First-principles data

formula	case	theory	remark	result
splitting of SiI2CH2CHCH2* into CH2CHCH2* and SiI2* on the CoSi2(111) surface with silicon as the outermost layer	-	rev-vdW-DF2	-	C-Si separation at the saddle point for the dissociating bond 2.70 Å; abs(ν_imag) at the TS, rigid slab 140 cm^-1; Bader charge on the adsorbate in the transition state (net) -0.44 e; zero-point energy correction to the forward activation energy -0.01 eV
amorphous gallium-zinc oxide (2:1 Ga:Zn)	Ga atom (bonded to 4 O; 3.48 Å from the defect) at an O vacancy (charge +2; the missing O was bonded to 3 Ga; nearest metals Ga at 2.0 Å, Ga at 2.2 Å, Ga at 2.4 Å, Zn at 3.1 Å and Ga at 3.1 Å)	DFT (r2SCAN)	not checked against measurements; a learned potential made the glass; without the cell's charged background, about 0.2 eV higher per unit of positive charge; with the core hole its sign may differ	initial-state chemical shift of the Ga 1s binding energy from its mean in the defect-free film -0.04 eV; initial-state ΔBE(Ga 1s) vs. the same atom without the defect -0.06 eV
InGaZnO4 in the amorphous state	Zn atom (neighbours O at 2.03, 2.04, 2.07 and 2.22 Å; H at 1.71 Å; nearest metal Zn at 3.08 Å; 1.71 Å from the defect) at interstitial H (charge -1; as H on metal; nearest metals Zn at 1.7 Å, In at 1.9 Å, Zn at 2.6 Å, Zn at 3.4 Å and Ga at 3.4 Å)	r2SCAN ΔSCF	not checked against measurements; a learned potential made the glass; usually not the lowest form at this charge; without the cell's charged background, about 0.2 eV higher per unit of positive charge	ΔEB(Zn 2p) with respect to the pristine-film Zn average 0.03 eV
the gas-phase dissociation AlH2(NH3) → AlH(NH3) + H	-	r2SCAN-D4//ωB97X-D3(BJ)	not checked against measurements	bond strength (BDE, 0 K) 2.74 eV
amorphous SiO2 with 4.1 OH per nm²	reaction O-H* + HfCpCl3 → O-HfCl3* + CpH (HfCpCl3 = trichloro(cyclopentadienyl)hafnium) at a full inhibitor layer of acetic acid (bound by AcOH + OH* → C2H3O2* + H2O; 3.4 per nm²), less one molecule per cell,, 1.45 nm² cell, gas at 10 Pa	transition-state theory on r2SCAN+rVV10	not checked against measurements; one patch of a glass that a learned potential made; the slab has a lower form; with estimated vibrations	lg(r_net / s⁻¹) per site, competing pathways excluded, T = 150 °C -7.3; lg(r_net / s⁻¹) per site, competing pathways excluded, T = 250 °C -6.4; lg(r_net / s⁻¹) per site, competing pathways excluded, T = 350 °C -5.7
nickel–ruthenium neutral-atom pair in isolation	lowest-lying state found, central collision (b = 0), energy in the centre-of-mass frame	scalar-relativistic ωB97M-V	not checked against measurements	closest-approach distance at 1 eV 1.725 Å; closest-approach distance at 3 eV 1.637 Å; closest-approach distance at 10 eV 1.455 Å; closest-approach distance at 30 eV 1.255 Å; closest-approach distance at 100 eV 1.021 Å; closest-approach distance at 300 eV 0.807 Å
fluorine-covered rutile TiO2(110) slab with 5.2 atop and 5.2 bridge-site F atoms per nm²	etch step *TiF2 + HF(g) → *TiF2-F + H (on 1 O) (HF splitting its H-F bond), Ti–O = 1.86/1.90/1.90/2.02 Å and Ti–F = 1.97/1.97 Å for one Ti of the site before the step, 1.15 nm² supercell	r2SCAN+rVV10	sensitive to the slab's thickness; the surface is metastable, as it has a lower form	Ti-F distance of the newly formed bond in the product 1.75 Å
•N≡Ga3 center near the interface of HfO2 on GaN(0001)	at a depth of 1.3 Å in GaN, measured from interface 2 between its N face (000-1) and HfO2	hybrid DFT (HSE06)	one site in one model	net magnetic moment (spin only) in charge state -1 0.00 Bohr magnetons; d_min of the N atom (bond to Ga, q = -1) 1.848 Å; IAO-based partial atomic charge on N at total charge -1 -0.93 e